Calculated properties

* ScGaAl2O6 (space group P-3m1): MACE-MPA-0 (machine-learned potential) G_H 96.97 GPa, polycrystalline Young's modulus (Hill) 249.2 GPa, second-order elastic constant C11 310.4 GPa, second-order elastic constant C12 156.2 GPa, second-order elastic constant C13 126.9 GPa, second-order elastic constant C33 300.4 GPa
* Zr6B3N2 (space group C2/m): MACE-MPA-0 (machine-learned potential) G_H 96.48 GPa, polycrystalline Young's modulus (Hill) 240.6 GPa, isotropic Poisson ratio (VRH) 0.247, polycrystalline longitudinal sound velocity 6.806 km/s, aggregate shear-wave velocity V_S 3.946 km/s, elastic-constant Debye temperature T_D 531.0 K
* Ta6MoW4Ru (space group Imm2): MACE-MPA-0 (machine-learned potential) G_H 111.7 GPa, polycrystalline Young's modulus (Hill) 298.5 GPa, isotropic Poisson ratio (VRH) 0.336, polycrystalline longitudinal sound velocity 5.231 km/s, aggregate shear-wave velocity V_S 2.597 km/s, elastic-constant Debye temperature T_D 338.4 K
* CuAlTe2 (space group Ama2): MACE-MPA-0 (machine-learned potential) G_H 19.89 GPa, polycrystalline Young's modulus (Hill) 52.41 GPa, maximum phonon frequency at Γ (simulation cell) 320.6 cm-1, energy relative to the I-42d ordering 33.75 meV/atom, isotropic Poisson ratio (VRH) 0.318, polycrystalline longitudinal sound velocity 3.829 km/s
* Ag4ZrTe4 (space group I-42m): PET-OMat-S (machine-learned potential) G_H 14.03 GPa, polycrystalline Young's modulus (Hill) 36.93 GPa, second-order elastic constant C11 48.99 GPa, second-order elastic constant C12 23.30 GPa, second-order elastic constant C13 26.81 GPa, second-order elastic constant C33 50.27 GPa
* SrCaB4C4 (space group P4/nbm): PET-OMAD-S (machine-learned potential) G_H 94.53 GPa, polycrystalline Young's modulus (Hill) 230.0 GPa, maximum phonon frequency at Γ (simulation cell) 1289 cm-1, energy relative to the I422 ordering -11.18 meV/atom, isotropic Poisson ratio (VRH) 0.216, polycrystalline longitudinal sound velocity 8.871 km/s
* BaHg2BiSb (space group P21/m): PET-OMat-S (machine-learned potential) G_H 4.46 GPa, polycrystalline Young's modulus (Hill) 12.79 GPa, isotropic Poisson ratio (VRH) 0.436, polycrystalline longitudinal sound velocity 2.119 km/s, aggregate shear-wave velocity V_S 0.715 km/s, elastic-constant Debye temperature T_D 75.41 K
* Ta3Co2Mo4 (space group P-3m1): EAM (force field) G_H 80.42 GPa, polycrystalline Young's modulus (Hill) 211.8 GPa, second-order elastic constant C11 310.8 GPa, second-order elastic constant C12 141.3 GPa, second-order elastic constant C13 127.7 GPa, second-order elastic constant C33 321.6 GPa